Simulation summary

rhombohedral PtAuAg<sub>2</sub>(11-20) [R-3m], 5.6 Å thick film by optB88-vdW (remark: doubtful: it includes the strain energy of another functional's geometry) => surface energy σ 1.58 J/m²
hexagonal Mg<sub>6</sub>Y<sub>2</sub>Zr(10-10) [P6/mmm], 7.7 Å thick film by HSE12s (remark: doubtful: it includes the strain energy of another functional's geometry) => surface energy σ 0.95 J/m²
rhombohedral BaMgPdAl(11-20) [R3m], 8.9 Å thick film by r2SCAN+SOC => surface energy σ 0.76 J/m²
cubic BaAuGa(001) [P2<sub>1</sub>3], 13.8 Å thick film by PET-OMAD-S (machine-learned potential) => surface energy σ 0.66 J/m²
cubic FeRh<sub>2</sub>In(110) [Fm-3m], 4.4 Å thick film by GGA-PBEsol => surface energy σ 1.65 J/m²
trigonal Cs<sub>3</sub>F<sub>2</sub>Cl(10-10) [P-3m1], 15.2 Å thick film by HSE06 => surface energy σ 0.28 J/m²
tetragonal TiAgAl<sub>2</sub>(100) [I-4m2], 3.9 Å thick film by GGA-PBEsol => surface energy σ 1.78 J/m²
Ti3VC2P2 [P3m1], (11-20) surface, 6.2 Å film by PET-MAD-S 1.6 (machine-learned potential) => surface energy σ 2.64 J/m²
tetragonal IrNiSn<sub>4</sub>(101) [P4/mmm], 14.5 Å thick film by GGA-PBEsol => surface energy σ 0.79 J/m²
tetragonal Ru<sub>2</sub>NiCuAl<sub>4</sub>(100) [I4mm], 8.0 Å thick film by HSE12s (remark: doubtful: it includes the strain energy of another functional's geometry) => surface energy σ 2.15 J/m²
tetragonal HfNb<sub>2</sub>VC<sub>4</sub>(100) [I4/mmm], 11.1 Å thick film by rev-vdW-DF2 (remark: doubtful: it includes the strain energy of another functional's geometry) => surface energy σ 1.88 J/m²
K2NiF4-type distrontium titanate(100), 3.9 Å thick film by HSE06 => surface energy σ 0.84 J/m²